tetragonal BaMg4Si3 in P4/mmm, crystal structure from r2SCAN by PBEsol + Boltzmann transport with a constant relaxation time (remark: the same calculation in r2SCAN missed its lab check on Hall coefficients for a constant mean free path) => 295 K ordinary Hall coeff. (low field, B along a, − for electrons, + for holes) 10.5 ×10⁻¹⁰ m³/C, low-field ordinary Hall coefficient RH at 295 K for B ∥ c -7.71 ×10⁻¹⁰ m³/C, direction-averaged initial slope dρ_H/dB of the ordinary Hall resistivity at 295 K (negative if electron-like) 4.43 ×10⁻¹⁰ m³/C
orthorhombic MgGa2 in Pbam, r2SCAN cell and atomic positions, with b > a > c by PBEsol + Boltzmann transport with a constant relaxation time (remark: the same calculation in r2SCAN missed its lab check on Hall coefficients for a constant mean free path; so anisotropic that a polycrystal's value can lie far from the mean) => 295 K ordinary Hall coeff. (low field, B along a, − for electrons, + for holes) 1.65 ×10⁻¹⁰ m³/C, initial slope dρ_H/dB of the ordinary Hall resistivity for B ∥ b at 295 K (negative if electron-like) -1.09 ×10⁻¹⁰ m³/C, low-field ordinary Hall coefficient RH at 295 K for B ∥ c 5.97 ×10⁻¹⁰ m³/C, direction-averaged initial slope dρ_H/dB of the ordinary Hall resistivity at 295 K (negative if electron-like) 2.18 ×10⁻¹⁰ m³/C
cubic SrPd3O4 in Pm-3n, crystal structure from r2SCAN by r2SCAN with spin–orbit coupling + Boltzmann transport with a constant relaxation time (remark: the same calculation in r2SCAN missed its lab check on Hall coefficients for a constant mean free path; it has a gap, or nearly one, in some functional, so may be no metal) => ordinary Hall effect (OHE) coefficient at 295 K (weak field, negative for electrons) -9.12 ×10⁻¹⁰ m³/C
hexagonal Zr5AlSn3 in P63/mcm, crystal structure from r2SCAN by LAK + Boltzmann transport with a constant mean free path (remark: the same calculation in r2SCAN missed its lab check; so anisotropic that a polycrystal's value can lie far from the mean) => 295 K ordinary Hall coeff. (low field, B along a, − for electrons, + for holes) -1.62 ×10⁻¹⁰ m³/C, low-field ordinary Hall coefficient RH at 295 K for B ∥ c 1.35 ×10⁻¹⁰ m³/C, direction-averaged initial slope dρ_H/dB of the ordinary Hall resistivity at 295 K (negative if electron-like) -0.630 ×10⁻¹⁰ m³/C